DFT results

crystal	symmetry	method	result
ZrPtAl	P-62c	r2SCAN meta-GGA	modulus of the aluminum nuclear quadrupole coupling e²Qq/h 2.97 MHz; highest pure quadrupole resonance frequency of aluminum 0.844 MHz
TlSO2Br	Pmmn	r2SCAN+rVV10	modulus of the oxygen nuclear quadrupole coupling e²Qq/h 5.92 MHz; highest pure quadrupole resonance frequency of oxygen 1.72 MHz
CoPd2Cu	R-3m	r2SCAN meta-GGA	modulus of the palladium nuclear quadrupole coupling e²Qq/h 82.8 MHz; highest pure quadrupole resonance frequency of palladium 24.8 MHz; principal component of the electric field gradient at the copper site -1.38 ×10²¹ V/m²; EFG asymmetry (Cu) 0.00; modulus of the copper nuclear quadrupole coupling e²Qq/h 7.34 MHz; highest pure quadrupole resonance frequency of copper 3.67 MHz
Mn₂VO₆	P4₂/mnm	r2SCAN+U	modulus of the vanadium nuclear quadrupole coupling e²Qq/h 10.9 MHz; highest pure quadrupole resonance frequency of vanadium 2.28 MHz